Computed values

We ran rev-vdW-DF2 on adsorbed cyclo[CH2CH2CH2CH2CH2] on the Al-terminated NiAl(100) surface and found that its length of the longest C-C bond within the adsorbed species is 1.55 Å.

We ran HSE06 on r²SCAN geometries on Ga-site-doped GaAs (F-43m) with 6.9×10²⁰ Y atoms per cm³ (3.12% of that sublattice) (periodic charge-neutral doping, pristine r2SCAN lattice constants, SOC not included) (remark: not checked against measurements) and found that its conduction band velocity renormalization v/v_undoped at the nominal Fermi level for one electron per dopant (corrected for Brillouin-zone folding) is 0.96, its fraction of spectral weight remaining in the unfolded conduction band at the one-electron-per-dopant filling level is 90 %, its Y contribution to the conduction band at the energy reached by filling it with one electron per dopant is 1.5 % and its host CB weight on the substitution site before doping (at EF for one electron per dopant) is 1.9 %.